Simulation summary

- pyrite-type RuSe2(100)/cubic SrS(100) heterojunction: r2SCAN+rVV10 with HSE06 band edges E_v(RuSe2) - E_v(SrS) 0.400 eV, E_c(RuSe2) - E_c(SrS) -1.79 eV
- Ca2YNbO6 (space group P21/c): r2SCAN mean atomic volume 13.1 Å3/atom